Computed values

Ni4PtB3(112) (I4/mcm, no. 140), no spin | r2SCAN | γ_surf 1.56 J m-2
GdIn6GaSe20 (P2_1, no. 4) | r2SCAN+rVV10 | shear modulus G 8 GPa | modulus of elasticity 20 GPa
CdGaSbTe (R3m, no. 160) | r2SCAN+rVV10 | ρ_calc 5.72 g/cm³ | E_coh per atom 2.73 eV/atom
Ca4LaAsTe4 (I4/m), neutral Te vacancy | r2SCAN+rVV10 | net magnetic moment of the vacancy supercell relative to the pristine supercell 0.93 μ_B
KPt2Te3 (R-3m, no. 166) | r2SCAN+rVV10 | net magnetic moment μ 0.00 μB per atom
CuZn2AlS4 (Pc, no. 7) | r2SCAN | incompressibility 82 GPa
V7Ir (I4/mmm), (104) surface | r2SCAN | WF 3.98 eV
SrHf2ZrN4 (R-3m, no. 166) | r2SCAN | shear modulus G 147 GPa | modulus of elasticity 358 GPa
Ba7Ca16ZnP16 (P3m1, no. 156) | LAK | mean atomic volume 31.2 Å³ per atom
V6O11 (P-1, no. 2) | r2SCAN+U | net magnetic moment μ 0.47 μB per atom
Tl13Sb5O2 (P2/c) | r2SCAN+rVV10 | formation enthalpy -0.21 eV/atom
BaGa4O7 (P63/m) | r2SCAN, without spin-orbit coupling, at 300 K | m*_DOS,e 0.32 m_0 | m*_DOS,h 9.75 m_0
MgB2C2 (Pbcm, no. 57) | HSE06 | calculated E_gap 1.69 eV
Hg2Cd2Te3Se (Pmm2, no. 25) | r2SCAN+rVV10 | ρ_calc 6.83 g/cm³ | energy above the lowest-energy combination of other phases 30 meV/atom | E_coh per atom 2.16 eV/atom
K2Ca7 (P-3m1, no. 164) | r2SCAN+rVV10 | ρ_calc 1.40 g/cm³ | energy above the lowest-energy combination of other phases 43 meV/atom | E_coh per atom 1.88 eV/atom | N(EF) 0.64 per eV per atom
GdMo5O8 (P2_1/c, no. 14) | r2SCAN+U | net magnetic moment μ 0.00 μB per atom